First-principles data

PBE0-D3(BJ)/SMD//B3LYP-D4 with no outer waters gives the reaction of [Au(CH3N5)(OH)(H2O)2]²⁺ with CH2N5⁻ in water to give [Au(CH3N5)2(OH)2]⁺ and H2O (ligand, in any protonation state: 5-aminotetrazolate) (remark: the same calculation in ωB97M-V/SMD missed its lab check; the method's mean absolute error on like measurements is 10.0 log units) a log10 of the stability constant at 25 °C of 26.4.
HISS gives a Zn monovacancy (V_Zn) in ZnSe (net spin 1 μB at charge +1 and 0 μB at charge 0) (remark: the same atoms are lower as another defect; such values missed their lab check) a ħΩ (charge +1, +1/0 configuration coordinate) of 12 meV, a Franck–Condon energy EFC in final charge state 0, from the ground-state geometry of initial charge state +1 of 0.51 eV, a SHR in charge state 0, from the geometry of charge state +1 of 36, a ħΩ (charge 0, +1/0 configuration coordinate) of 13 meV and an emission bandwidth at 0 K for electron capture by a center of charge +1 of 0.21 eV.
DD-r2SCAN predicts that a Zr-on-Hf substitution (Zr_Hf) in HfO2 (Pca2_1) (net spin 0 μB at charge 0 and 1 μB at charge -1) (remark: the host itself traps this carrier about as well) has a (−/0) level relative to the valence band maximum of 6.11 eV and a (−/0) level's depth below the conduction band minimum of 0.77 eV.
r2SCAN predicts that the complex formed by a Cl-on-C substitution and a B-on-C substitution (Cl_C–B_C) in 4H-SiC (4H polytype, charge -2, on the C site with 4 Si at 1.88 to 1.90 Å and the C site with 4 Si at 1.89 Å, atom: B with 4 Si at 1.86 to 1.92 Å, part of the defect) has a QTAIM atomic charge of B in the ground state of -2.63 e.
binary-encounter-Bethe (BEB) theory on G0W0 levels//ωB97X-D3(BJ) predicts that gaseous AlMe2(SiCl3) (name: dimethyl(trichlorosilyl)aluminium) (remark: not checked against measurements) has a ⟨σ_ion v⟩ for Maxwellian electrons at kT_e = 2 eV of 5e-16 m³/s, a ⟨σ_ion v⟩ for Maxwellian electrons at kT_e = 3 eV of 4.6e-15 m³/s, a ⟨σ_ion v⟩ for Maxwellian electrons at kT_e = 5 eV of 3.2e-14 m³/s and a ⟨σ_ion v⟩ for Maxwellian electrons at kT_e = 10 eV of 1.7e-13 m³/s.
HSE06 gives polar orthorhombic (Pca21) Hf0.5Zr0.5O2 with La on 6.25% of the cation sites, Y on 6.25% of the cation sites and compensating vacancies on 3.12% of the O sites (stress-free, one quasi-random Hf14Zr14La2Y2O62 cell) (remark: not checked against measurements) a computed Eg (counting any defect levels) of 5.41 eV.
LAK on r2SCAN geometries gives a Ga atom (with a share of the trapped electrons; neighbours O at 1.86, 1.87, 2.03 and 2.28 Å; nearest metal Ga at 2.40 Å; 3.0 Å from the defect) at interstitial H (charge -1; as a hydroxyl; nearest metals Ga at 2.3 Å, Ga at 2.3 Å, Ga at 2.4 Å, Ga at 2.5 Å and Ga at 2.9 Å) in amorphous Ga2O3 (remark: such values missed their lab check; a learned potential made the glass; metals trap two of the electrons; includes a lasting rearrangement of the glass; the sign means little, as η is near 1) a ⁷¹Ga quadrupolar coupling constant C_Q of 29.4 MHz and an asymmetry parameter η of the electric field gradient tensor of 0.92.
HISS gives a normal Si-Si bond with an extra Cl atom near the interface of SiO2 on the (001) face of Si0.75Ge0.25 strained to Si (1.6 Å into the Si0.75Ge0.25 from interface 1) (remark: one site in one model; the passivant doesn't stay bonded at the defect; its depth differs with its charge; not checked against measurements) an energy released on binding a free Cl atom with the Fermi level at the bottom of the Si0.75Ge0.25 conduction band of 1.94 eV.
r2SCAN+rVV10 gives the reaction O-AlEt2* + O3 → O-AlEt(CH2CH2-OOOH)* (oxidant's insertion; following O-H* + AlEt3 → O-AlEt2* + C2H6; the grafted Al is bonded to one O and one OH of the surface) on hydroxylated α-cristobalite SiO2(101) with 4.9 single silanols per nm² (1.63 nm² cell) (remark: not checked against measurements; a structure isn't fully relaxed; an electron probably moves on adsorption; its electronic state is in doubt; the surface has already gained unpaired spins) an E_ads before reaction (negative = bound) of -1.71 eV.
r2SCAN predicts that Sn_Ga substitutional defect at a 90° Shockley partial with Ga core in GaAs (F-43m) (Burgers vector 1/6⟨112⟩, line along ⟨110⟩, glide plane (111), core structure: glide set, with the double-period reconstruction, one defect per 16.0 Å of line) has a shortest interatomic distance from Sn in the bulk crystal (charge state +1) of 2.60 Å and a Lowdin charge of Sn, bulk defect in charge state +1 of 0.50 e.
r2SCAN with a full core hole gives an O atom (neighbours Zn at 1.99 Å (which has 4 O), Zn at 2.09 Å (4 O), In at 2.16 Å (5 O), In at 2.26 Å (5 O)) in low-density amorphous InGaZnO4 (5.24 g/cm³) (defect-free, quenched sample 1, 1 eV broadening, energy scale calibrated to ZnO's measured peak) (remark: not checked against measurements; a learned potential made the glass) an O K-edge absorption intensity at the top of peak 1 of 4 (as a cross section) of 1.16 Mb, an oxygen K-edge photoabsorption cross section at peak 2 of 4 of 0.52 Mb, an oxygen K-edge X-ray absorption cross section at peak 3 of 4 of 0.47 Mb and an O K-edge NEXAFS peak height (absolute cross section, 4th of 4 peaks) of 0.44 Mb.
LDA on r2SCAN+rVV10 geometries predicts that a Pca2_1 Hf0.5Zr0.5O2 (111) slab in vacuum (10 cation layers) (polar axis c, Hf and Zr in alternate planes, with 4 H2O taken up on each face and 1 × (H⁺ taken off on the positive face and H⁺ added on the negative face) per 45 Å² cell) (remark: not checked against measurements) has a γ_surf (mean of both faces, relative to the crystal and free H2O at 0 K) of -0.74 J/m2, a relative energy (references: bulk monoclinic P21/c and free H2O, 0 K) of -60.9 meV per cation, a total energy of the corresponding bulk phase relative to the bulk m-phase (P21/c) of 43.3 meV per cation and a change in total energy per cell when the adsorbate-free film takes up H2O (negative if stabilizing) of -14.051 eV.
r2SCAN+rVV10 gives the ligand transfer F* + SiCl2(CH3)2 → Cl* + SiFCl(CH3)2, which hands Cl to the added Ga atom (originally bonded to 6 F) on GaF3(01-12) carrying one additional GaF3 formula unit (2.01 nm² cell) a Cl-Ga separation at the saddle point (bond formed in the reaction) of 2.28 Å, a Si-F separation at the saddle point (bond formed in the reaction) of 1.93 Å, a Si-Cl separation at the saddle point (bond broken in the reaction) of 2.43 Å, a F-Ga distance at the transition state, a bond that the reaction breaks, shorter of two of 1.86 Å, a F-Ga distance at the transition state, a bond that the reaction breaks, longer of two of 3.42 Å and a lower bound on the imaginary frequency of the transition state of 75 1/cm.
PBEsol predicts that a single N adatom on Al(110) (remark: the same calculation in r2SCAN+rVV10 missed its lab check on barriers) has an Ea for hopping along the fast-diffusion direction of 0.673 eV.
r2SCAN gives Si-site N complexed with H in the vicinity of the Si(001)–Si3N4 interface (2.1 Å into the Si from interface 1) (remark: one site in one model; shallow levels aren't counted; includes a wider rearrangement of the stack) a charge state of lowest formation energy over the whole Si band gap of 0.00 e.
ωB97M-V/SMD//B3LYP-D4 gives the acid (H3O⁺) hydrolysis of the Ti–O bond of the Ti silicate cluster model TiF3–OSi(OH)3 in water (3 further explicit waters, etchant at 1 mol/L, hydrolysis) (remark: this method missed its lab check; the metal has fewer neighbors than in many solids, so may react far more easily than its film; the metal may hold too few waters; ωB97M-V's barriers on metals are below measured ones; forms with a further bridge, which can be much lower, were left out) a gas-phase electronic term ΔE‡_gas of the Gibbs energy of activation at 25 °C of 68.3 kJ/mol, a ΔΔG‡_solv (continuum model, 25 °C) of -14.7 kJ/mol, a ZPE part of the Gibbs barrier (25 °C) of -2.8 kJ/mol, a finite-temperature enthalpy correction to the Gibbs free energy barrier (without ZPVE) at 25 °C of -3.9 kJ/mol and an entropy term (-TΔS) of the free energy barrier at 25 °C of 8.0 kJ/mol.